Calculated properties

With DFT (r2SCAN), we obtain for argon trapped by the titanium vacancy in dititanium nitride (P4_2/mnm) (Ar next to 4 N and 5 Ti) a shortest Ar-N distance of 2.43 Å, a shortest Ar-Ti distance of 2.53 Å and a distance of Ar from the nearest ideal Ti site (a vacated one) of 1.21 Å.